Computed values

Within LAK on r2SCAN geometries, an O atom (bonded to 3 Ga; 3.08 Å from the defect) at an O vacancy holding one H (charge +1; as H on metal; the missing O was bonded to 2 In and 1 Zn; nearest metals Zn at 1.8 Å, In at 2.1 Å, In at 2.1 Å, Ga at 3.3 Å and Zn at 3.5 Å) in amorphous InGaZnO4 cooled from the melt at 3 K/ps (remark: such values missed their lab check; a learned potential made the glass) is found to have a ¹⁷O QCC (C_Q) of 4.53 MHz.